compound; space group; system; experiment; functional; remark; result
CdHgGeS4; I-4; (101) slab; -; DD-RSH-CAM, as a correction to r²SCAN+rVV10; -; "ionisation energy (DD-RSH-CAM) 7.40 eV; depth of the DD-RSH-CAM conduction band minimum below the vacuum level 4.17 eV"
Ge; P42/ncm; -; -; HSE06; -; calculated Eg (direct) 1.33 eV
Mn7As8; Fm-3m; -; -; r2SCAN; -; volume per atom 18.4 Å3/atom
Pt4CrMg; P4/mmm; -; -; HSE06; -; calculated bandgap energy 0.00 eV
VMg2BiO6; Pnma; (011) slab; -; r2SCAN; -; surface energy 0.93 J/m²
ZnRbHTe; P2_1/m; -; -; r²SCAN+rVV10; -; "volumetric mass density 3.93 g/cm^3; decomposition energy (negative if stable) 49 meV atom⁻¹; E_coh 2.44 eV atom⁻¹"
cesium-intercalated graphite (CsC8); P6_222; -; CsC8 (phase not stated): formation enthalpy -0.0958 eV/atom; r²SCAN+rVV10; -; ΔHf -0.08 eV atom⁻¹
Zr14O3N13; Pm; -; -; PBEsol; -; ΔHf -2.08 eV atom⁻¹
V5CrMg24O30; P-1; -; -; r²SCAN+U; the magnetic order is undecided; "maximum atomic magnetic moment μ_max 3.11 μ_B; volume magnetization μ0M 0.02 T; ferromagnetic stabilization energy relative to the lowest competing magnetic order -39 meV per magnetic atom"
Cu4WO5; I4; ion: O, by: vacancy, directions: 1; -; r²SCAN (on a learned potential's structures, which DFT didn't relax again where its forces were small, with any size correction from that potential's own relaxations); here with no correction for the supercell's size; Em(V_O) along the lowest-barrier path 0.90 eV
GaIr4Fe2Li; P4/mmm; -; -; r2SCAN; -; "volumetric mass density 15.02 g/cm^3; decomposition energy (negative if stable) 9 meV atom⁻¹; E_coh 5.59 eV atom⁻¹; Fermi-level density of states 0.25 per eV per atom"
InMg2SbO6; R3; -; -; HSE06; -; "calculated Eg (direct) 4.54 eV; calculated SOC-corrected band gap 4.44 eV"
NbTiN2; I4_1/amd; -; -; r2SCAN; -; ΔHf -1.53 eV atom⁻¹
Ti2CsAs2O; I4/mcm; -; -; r2SCAN; -; ΔHf -1.56 eV atom⁻¹
CuRb5Sb2; R-3m; -; -; HSE06; -; "calculated Eg (direct) 1.57 eV; calculated SOC-corrected band gap 1.29 eV"
Na2Ca6Mn8Si15H3O45B; P1; (1-10) slab; -; r²SCAN+U; -; surface energy 0.83 J/m²